DFT results

diamond cubic Si, pair made of a substitutional carbon dopant and a substitutional phosphorus dopant (C_Si–P_Si)
functional: DFT-HSE06
pairing energy (positive = bound) for C_Si^0 + P_Si^+1 ⇌ (C_Si-P_Si)^+1: -0.70 eV
pairing energy (positive = bound) for C_Si^0 + P_Si^+1 + e⁻ ⇌ (C_Si-P_Si)^0: -0.18 eV
pairing energy (positive = bound) for C_Si^0 + P_Si^+1 + 2 e⁻ ⇌ (C_Si-P_Si)^-1: 0.10 eV

α'-Sr2SiO4 in No. 62, (100)-oriented surface, top layer Sr, then O, 2 O, Si and Sr2O2, from the bulk band edges
functional: DFT-r2SCAN
EA: 0.26 eV

Ta2CrB2 in P4/mbm, (110) surface, ending in half a plane of B over Ta2B2
functional: DFT-r2SCAN
work function φ: 4.99 eV

LiBiF4 in No. 88, neutral bismuth-site vacancy (V_Bi), Bi-rich
functional: DFT-r2SCAN
unrelaxed defect formation energy: 12.98 eV
net magnetic moment change Δμ: 1 μB

Mg4ZrN4 in No. 2, substitutional carbon impurity at the nitrogen site (C_N), site 2i at 0.5 0.8 0.9
functional: r2SCAN with HSE06 band edges
charge-state transition level (0/-1) referenced to the VBM: 1.33 eV
charge-state transition level (0/-1) under the CBM: 1.08 eV

Ag2In2Te3S in No. 5, (001)-oriented surface, top layer Te, then In, from the bulk band edges
functional: r2SCAN+rVV10
VBM depth below vacuum: 5.38 eV

V5Ge3 in No. 140, (101)-oriented surface, top layer V, then Ge
functional: DFT-r2SCAN
E_surf: 1.79 J/m²

alpha-Al2O3, pair made of a substitutional carbon impurity at the oxygen site and interstitial copper (C_O–Cu_i)
functional: DFT-HSE06
remark: a level of C_O–Cu_i may be missing
metastable charge-state transition level (+2/+1) referenced to the VBM: 2.40 eV
metastable charge-state transition level (+2/+1) under the CBM: 5.70 eV

stannite Cu2CdSnS4 in No. 121, interstitial hydrogen (H_i), in the growth that favours it most
functional: r2SCAN with HSE06 band edges
formation energy with the Fermi level at midgap: 1.38 eV

wolframite-type MgWO4, tungsten-site vacancy (V_W)
functional: DFT-HSE06
charge-state transition level (-3/-6) referenced to the VBM: 3.99 eV
charge-state transition level (-3/-6) under the CBM: 0.85 eV

Ba3Ga4O9 in No. 2, (010)-oriented surface, top layer Ba, then O, from the bulk band edges
functional: DFT-r2SCAN
EA: 0.85 eV

ZnP2O6 in Cc, (100) surface, ending in half a plane of O over O and 2 P and, on the other side, ending in O over O, half a plane of O and P
functional: DFT-r2SCAN
mean E_surf: 0.75 J/m²
energy of filled surface states above the top of the valence band: 1.46 eV
isotropic part of the mean tensile surface stress: 0.0 N/m

Fe0.25Ga1.75O3 in R-3c, random alloy
functional: r2SCAN+U
site-averaged size of the atomic-sphere spin moment on iron: 3.94 μB

Ba3AlF9 in No. 62, substitutional titanium impurity at the aluminum site (Ti_Al)
functional: r2SCAN with HSE06 band edges
number of unpaired electrons in the +1 charge state: 0.00
number of unpaired electrons in the 0 charge state: 1
number of unpaired electrons in the -1 charge state: 2
number of unpaired electrons in the -2 charge state: 3
number of unpaired electrons in the -3 charge state: 2

MnSnS4 in P2/m
functional: r2SCAN+rVV10
absolute local spin moment on Mn including SOC: 3.09 μB

Ta4Nb3 in No. 166, (10-11)-oriented surface, top layer half a plane of Nb, then Nb and Ta
functional: DFT-r2SCAN
work function φ: 3.82 eV